DFT results

compound; space group; case; theory; result; lab value
rhombohedral AgAsSe2; R3m; in the unit cell of NaAsSe2; PBE0; calculated minimum direct energy gap 1.641 eV; unstrained AgAsSe2 (rocksalt (B1), Fm-3m): band gap 0.9 eV
NaZn2AlTe4; I-42m; -; HISS; "calculated minimum direct energy gap 2.490 eV; directionally averaged hole effective mass (harmonic mean) 0.389 m0; modulus of rigidity (Hill average) 14.78 GPa; VRH Young's modulus 39.58 GPa; C11 56.43 GPa; C12 32.62 GPa"; -
tetragonal strontium calcium zinc chloride SrCaZn2Cl8; I-4; applied [001]–[110] shear of +3.6%; DFT (PBEsol); calculated minimum direct energy gap 4.366 eV; -
orthorhombic lead titanium tin oxide PbTi2SnO6; Amm2; biaxial ε∥ = +3.6%, (001) plane; DD-PBE0; calculated minimum direct energy gap 2.208 eV; -